DFT results

r2SCAN+rVV10 predicts that perovskite BaTiO3 with 4 Na for Ba and 4 Ta for Ti in 8 formula units (one quasi-random cell, stress-free, space group Cc) (remark: not checked against measurements) has a mean bond distance around Ba of 2.809 Å, a shortest bond distance involving barium of 2.741 Å, a CN_eff(Ba) of 11.9, a maximum Ba displacement from the ideal position of 0.08 Å, a mean bond distance around Na of 2.755 Å and a shortest bond distance involving sodium of 2.489 Å.